Q: What does DFT-HSE06 give for interstitial O in amorphous In-Ga oxide (In:Ga = 1:5) (at a site where it rests at charge 0 as a peroxide ion, with O bonded to Ga at 1.91 Å, Ga at 2.07 Å, and O bonded to Ga at 1.98 Å, Ga at 2.29 Å) (remark: a learned potential made the glass; not checked against measurements, and a related check on crystals missed; one site in one model)?
A: The E(0/2-) - E_VBM is 2.07 eV.

Task: estimate the r2SCAN+rVV10 with HSE06 band edges + a hydrogenic model with r2SCAN's band mass result for Si replacing Ga in zinc-blende GaSb (remark: an unsure finite-size correction; spin-orbit coupling matters here, and is left out; not converged with the cell's size; this method missed its lab check).
Answer: E(+/0) - E_VBM 0.88 eV and E_CBM - E(+/0) 0.00 eV

Q: What does DFT-HSE06 give for a B–O defect pair (B_C–O_i) in 4H-SiC (lowest-energy configuration for each charge state) (remark: not checked against measurements)?
A: The E(2+/+) - E_VBM is 0.03 eV, the pressure derivative of the (+2/+1) level position above the valence-band maximum is 3 meV/GPa and the pressure dependence of the (+2/+1) level depth below EC, d(EC − ET)/dP is -1 meV/GPa.

Q: What does DFT-HSE06 give for interstitial Fe in HfZrO4 (P-1) (atomically ordered alloy) (remark: a lower state may be missing; less sure for a partly filled d or f shell; a charge may not be stable; the host's gap may be too narrow; this method missed its lab check)?
A: The E(4+/3+) - E_VBM is 0.28 eV and the E_CBM - E(4+/3+) is 5.17 eV.

Task: estimate the r2SCAN+rVV10 + SOC result for F on Se's site in free-standing monolayer 2H-WSe2 (remark: such values missed their lab check).
Answer: E(+/0) - E_VBM 0.53 eV, E_CBM - E(+/0) 0.89 eV, defect level ε(+1/0) with respect to the vacuum level -4.56 eV, E(0/-) - E_VBM 1.46 eV, E_CBM - E(0/-) -0.05 eV and defect level ε(0/-1) with respect to the vacuum level -3.63 eV

Task: estimate the r2SCAN with HSE06 band edges result for Bi at a substitutional site in cubic diamond (C) (remark: spin-orbit coupling matters here, and is left out; not converged with the cell's size; the host's gap may be too narrow; this method missed its lab check).
Answer: E(+/0) - E_VBM 4.38 eV, E_CBM - E(+/0) 0.92 eV, E(0/-) - E_VBM 5.16 eV and E_CBM - E(0/-) 0.14 eV

Q: What does DD-r2SCAN give for a vacancy–O defect pair (V_Si–O_i) in diamond cubic Si (spin-polarized, total moment 1 μB at charge state +1 and 0 μB at charge state 0)?
A: The E(+/0) - E_VBM is 0.09 eV and the E_CBM - E(+/0) is 1.06 eV.

Q: What does DD-RSH-CAM give for interstitial Ta in GeSi3 (P-4m2) (atomically ordered alloy) (remark: a lower state may be missing; spin-orbit coupling matters here, and is left out; less sure for a partly filled d or f shell; this method missed its lab check)?
A: The E(+/0) - E_VBM is 0.45 eV and the E_CBM - E(+/0) is 0.44 eV.

Task: estimate the DFT-HSE06 result for a Si interstitial in α-quartz SiO2 (lowest-energy configuration for each charge state) (remark: a doubtful state; not checked against measurements).
Answer: E(4+/2+) - E_VBM 2.14 eV

Task: estimate the rev-vdW-DF2 result for C_S in free-standing monolayer 2H-MoS2 (remark: such values missed their lab check).
Answer: E(0/-) - E_VBM 1.32 eV, E_CBM - E(0/-) 0.41 eV and defect level ε(0/-1) with respect to the vacuum level -4.84 eV

Q: What does DFT-r2SCAN give for interstitial vanadium in zinc-blende SiGe (F-43m) (atomically ordered alloy, net magnetization 4 μB/cell (q = +1), 3 μB/cell (q = 0), metastable structure at q = 0) (remark: a lower electronic state was found; this method missed its lab check)?
A: The E(+/0) - E_VBM is 0.75 eV and the E_CBM - E(+/0) is 0.02 eV.

Q: What does DD-RSH-CAM give for K replacing W in tungstenite (WS2) (P63/mmc) (remark: not converged with the cell's size)?
A: The E(0/-) - E_VBM is 0.33 eV and the E_CBM - E(0/-) is 1.28 eV.